At the r2SCAN+rVV10 level, the reaction H2O → OH* + H* (dissociative adsorption) on monolayer h-BN (1.35 nm² cell) (remark: charges from the smooth valence density) shows an atoms-in-molecules (Bader) charge on the reacting boron in the activated complex of 2.30 e, an atoms-in-molecules (Bader) charge on the reacting nitrogen in the activated complex of -2.14 e, an atoms-in-molecules (Bader) charge on the reacting oxygen in the activated complex of -1.33 e and an atoms-in-molecules (Bader) charge on the reacting hydrogen in the activated complex of 0.55 e.